Calculations on the (100) tetragonal SnO2 surface (P42/nmc, No. 137) (film thickness 10.8 Å) with PBE yield an electron affinity (EA) of 6.3 eV. Experiment gives SnO2 (P42/mnm) an electron affinity of 4.8 eV.
Calculations on a sheet of WMoS2Te2 (Cm) (2 layers) with r2SCAN+D3(BJ) yield an electron affinity (EA) of 3.9 eV.
Calculations on a nanosheet of monoclinic Sn2Ge6S3Se5 (Pm, No. 6) (1L nanosheet) with HSE06@PBE yield an electron affinity (EA) of 3.4 eV.
With LDA+U, we obtain for the (001) orthorhombic TiO2 surface (Pnma, No. 62) (film thickness 9.0 Å) an electron affinity (EA) of 3.8 eV. In experiments on TiO2 (phase not stated), the electron affinity is 4.2 eV (approximate, solar cell photoanode).
With PBEsol, we obtain for an As-on-Te substitution (As_Te) (site 3 of 3) in a sheet of ordered AlTe0.5Se0.5 (x_As = 16.7%) an electron affinity (EA) of 5.2 eV.
With HSE06, we obtain for a nanosheet of trigonal Ge2Sc2Se5 (P-3m1, No. 164) (1L nanosheet) an electron affinity (EA) of 4.7 eV.
Calculations on a nanosheet of rhombohedral BiSbSeTe2 (R3m, No. 160) (1L nanosheet) with RPBE+D3 yield an electron affinity (EA) of 4.2 eV.
With PBE, we obtain for the (100) orthorhombic GaAl2N3 surface (Cmc21, No. 36) (film thickness 14.1 Å) an electron affinity (EA) of 3.0 eV.